Simulation summary

Q: What does r²SCAN give for an isolated 1.37 nm thick (100) slab of zirconium mononitride (Fm-3m) (6 atomic layers, 300 K, current along [011]) (remark: not checked against measurements)?
A: The width-normalized ballistic conductance at ΔEF = -0.2 eV is 16.3 G₀/nm, the width-normalized ballistic conductance at ΔEF = -0.1 eV is 16.0 G₀/nm, the width-normalized ballistic conductance at ΔEF = +0.1 eV is 16.5 G₀/nm and the width-normalized ballistic conductance at ΔEF = +0.2 eV is 17.5 G₀/nm.

Q: What does RPBE on r2SCAN geometries give for W on Ta's site in amorphous Ta50C25N25 (mean over sites) (remark: not checked against measurements; a learned potential made the glass; sites were chosen for an easy hop of the host's atom)?
A: The E_bind to an adjacent Ta vacancy (> 0 for attraction) is -0.08 eV, the energy barrier for hopping into an adjacent Ta vacancy is 1.40 eV and the activation energy of the vacancy hop relative to that of Ta itself (difference in barriers minus vacancy binding) is 0.23 eV.

Q: What does rev-vdW-DF2 give for the reaction Ir(C2H4)2(Cp)* → Ir(C2H4)2* + (Cp)* on Al/Ir-terminated IrAl(110) (remark: this method missed its lab check; the path may rise further; a lower path, on which other bonds change too, may exist; only an estimate, as no saddle converged)?
A: The activation energy from the adsorbed reactant is 1.47 eV and the apparent activation energy relative to the gas-phase reactant is 0.81 eV.

Task: estimate the RPBE//r2SCAN+rVV10 result for the reaction O-H* + SiCl4 → O-SiCl3* + HCl (first ligand exchange) on OH-terminated α-Al2O3(0001) with a bridging-OH coverage of 15.3 per nm² (1.37 nm² cell) (remark: not checked against measurements).
Answer: adsorption energy before reaction, E(adsorbed) − E(separated) 0.21 eV, energy change on going from the separated reactants to the separated products 0.50 eV and reaction energy from separated reactants to separated products, best site found 0.33 eV

Task: estimate the a mean-field microkinetic model on r2SCAN+rVV10//rev-vdW-DF2 (worse than guessing on published processes) result for the Ru(acac)3/N2O thermal ALD process for Ru on Ru(0001) (doses: 10 Pa for 2 s then 100 Pa for 10 s, with 5 s purges, acac: acetylacetonate) (remark: this model missed its lab check; the model has no sink for the precursor's carbon, so any that stays limits growth; self-limited growth, with solid C favoured).
Answer: net number of Ru atoms deposited per unit area per cycle at 300 °C 1.2 atoms/nm²

Task: estimate the r2SCAN+rVV10//rev-vdW-DF2 result for the reaction CH3OH* → CH3O* + H* on Si-terminated PtSi(011) (axes b < a < c) (remark: the same calculation in rev-vdW-DF2 missed its lab check).
Answer: activation energy from the adsorbed reactant 0.33 eV and apparent activation energy relative to the gas-phase reactant -0.69 eV

Task: estimate the r2SCAN + SOC result for AgMo6S8 Chevrel phase (r2SCAN structure).
Answer: Fermi velocity averaged over the Fermi surface 2.07 ×10⁵ m/s

Q: What does r²SCAN give for a Ga atom (neighbours O at 1.83, 1.85 and 1.86 Å; H at 1.64 Å; nearest metal Zn at 2.83 Å; 1.64 Å from the defect) at an O vacancy holding two H (charge 0; as two H on metals; the missing O was bonded to 2 In, 1 Ga and 1 Zn; nearest metals Ga at 1.8 Å, In at 2.2 Å, In at 2.3 Å, Zn at 2.3 Å and In at 3.6 Å) in a-InGaZnO4 (cooling rate 270 K/ps) (remark: such values missed their lab check; a learned potential made the glass)?
A: The ⁷¹Ga C_Q is 14.5 MHz and the electric-field-gradient (EFG) asymmetry η is 0.64.

Task: estimate the r2SCAN-D4//ωB97X-D3(BJ) result for V(NH2)(g) dissociating to V(g) and NH2(g) (remark: not checked against measurements; a ground state's spin is unsure).
Answer: bond dissociation energy at 0 K 3.96 eV

Task: estimate the transition-state theory on r2SCAN+rVV10 result for bis(cyclopentadienyl)ruthenium adsorbed on a full inhibitor layer of ethanol (bound by EtOH → C2H5O* + ½ H2; 4.7 per nm²) on bare Cu(111) (1.48 nm² cell, gas at 10 Pa) (remark: not checked against measurements; the inhibitors move aside, over an unknown barrier; with estimated vibrations).
Answer: log10 of the equilibrium site occupancy (fraction of sites) by the intact molecule at 250 °C, neglecting reactions -7.9

Q: What does RPBE on r2SCAN+rVV10 geometries give for a short-circuited Ru(0001)/Hf0.5Zr0.5O2(111)/Ru(0001) capacitor with a polar Pca2_1 film (6 cation planes thick, ordered alloy, hcp Ru strained to fit the film, abrupt single-domain model, polarization counted from cubic fluorite, with 1 O removed for each outermost cation at its top interface, polarized toward the top interface) (remark: not checked against measurements)?
A: The change in electron barrier height at the top interface relative to the stoichiometric interface is -0.53 eV.

Q: What does DD-PBE0 on HSE06 geometries give for P on Si's site next to interstitial H in Si2N2O (Cmc21) (charge -1, spin 1/2, about C1 symmetry, nucleus: Si with 1 O at 1.64 Å and 3 N at 1.70 to 1.72 Å, 2.73 Å from the atom with the most spin) (remark: this charge is never the stable one; the isotropic part lacks core polarization)?
A: The ²⁹Si Fermi contact term is -20.1 MHz and the axial spin-dipolar term b of the ²⁹Si A-tensor (A∥ = a_iso + 2b) is -1.72 MHz.

Q: What does harmonic transition-state theory on RPBE//rev-vdW-DF2 give for the reaction cyclo[CH(SiI2)CHCHCHCH]* → (Cp)* + SiI2* on Ni/Si-terminated NiSi(111) (remark: the surface itself rearranges; a bond is so stretched that an adsorbate may be little more than its pieces)?
A: The log10 of the backward rate constant in site⁻¹ s⁻¹ at 300 °C and unit coverages is 3.8.

Task: estimate the r2SCAN molecular dynamics result for the recoil ejection of Cl from the surface of surface formed when 1.7 Cl atoms per nm² are added to clean Si(100) with p(2×2) dimer buckling (kick along the outward normal to the Cl atom, which has 1 Cl-Si bond to the surface and is outermost, 1.18 nm² cell at 0 K) (remark: this method missed its lab check on differences between elements' cohesive energies; from the kinematics of one elastic head-on hit from behind, so not a sputtering threshold).
Answer: E_min for He ions to deliver the threshold recoil 13.8 eV, E_min for Ne ions to deliver the threshold recoil 5.43 eV, E_min for Ar ions to deliver the threshold recoil 5.04 eV, E_min for Kr ions to deliver the threshold recoil 6.01 eV, E_min for Xe ions to deliver the threshold recoil 7.49 eV and minimum incident electron energy to transfer the threshold recoil energy 75.5 keV

Task: estimate the r2SCAN-D4//ωB97X-D3(BJ) result for the gas-phase reaction Si(OCH3)3(CH2CH2CH3) + Si(O)(OSiH3)3 → Si(OCH3)3(CHCH2CH3) + Si(OH)(OSiH3)3 (second reactant: a molecular model of a non-bridging oxygen, which is an Si-O radical; surface modeled: silica) (remark: not checked against measurements).
Answer: 298 K reaction enthalpy -105.5 kJ mol⁻¹

Task: estimate the HSE06 on r2SCAN geometries result for an O atom (bonded to 2 In and 2 Zn at 1.97 to 2.23 Å) in amorphous In-Ga-Zn oxide (In:Ga:Zn = 2:1:3) (defect-free, quenched sample 2) (remark: such values missed their lab check; a learned potential made the glass).
Answer: ¹⁷O quadrupolar coupling constant C_Q 5.94 MHz